Simulation summary

Compound  Space group  lab value  Functional  Bulk modulus [GPa]
Li3TaSe2Te2  Cc  -  MACE-MPA-0 (machine-learned potential)  13
RuCoNi2B4  Pm  -  SevenNet-l3i5 (machine-learned potential)  276
cubic W  Im-3m  bulk modulus = 311 GPa (bcc)  r2SCAN+rVV10  335
B2 AlIr  -  -  DFT (PBEsol)  247
rock-salt TiN  Fm-3m  bulk modulus = 292 GPa  DFT (PBEsol)  301
cubic TiPbO<sub>3</sub>  Pm-3m  TiPbO3 (tetragonal perovskite, P4mm): bulk modulus = 88 GPa (single crystal, Brillouin light scattering)  DFT-LDA  206
Ga2AlNAs2  Imm2  -  PET-OMat-S (machine-learned potential)  84
tetragonal Zn<sub>5</sub>Ti<sub>3</sub>  P4/mmm  -  PET-OMat-S (machine-learned potential)  98
trigonal ordered Na<sub>0.5</sub>Li<sub>2.5</sub>Sb  P3m1  -  r2SCAN meta-GGA  28
B3NPAs  P3m1  -  PET-MAD-S 1.6 (machine-learned potential)  188
trigonal ordered InSe<sub>0.25</sub>S<sub>0.75</sub>  P3m1  -  PET-OMat-S+D3(BJ) (machine-learned potential)  30
β-Sn3N4  P63/m  Sn3N4 (γ, spinel, Fd-3m): bulk modulus = 149 GPa (equation of state)  MACE-MPA-0 (machine-learned potential)  128